Task: estimate the r²SCAN+D3(BJ) result for Ca2PbSnF8 (space group P4mm).
Answer: calculated electronic band gap 3.73 eV